DFT results

Task: estimate the r²SCAN result for Ba5Sb3 in P6_3/mcm.
Answer: density of states N(E) averaged over approximately E_F ± 0.4 eV 0.404 states/eV per atom

Q: What does HSEsol give for Ba2ThCu2Se5(010) surface in C2/m (4.2 Å thick film)?
A: The E_vac − E_CBM is 2.47 eV.

Q: What does HSE06 give for the (010) surface of Sr2GeNAs in P21/m (3.9 Å film)?
A: The calculated smallest direct gap is 1.515 eV.

Task: estimate the r²SCAN result for a manganese dopant on a silicon site (Mn_Si) in thortveitite (Sc2Si2O7) (on 1 of 6 sublattice sites).
Answer: M_tot per cell 2.999 μ_B and largest single-site spin moment (m_max) 2.614 μ_B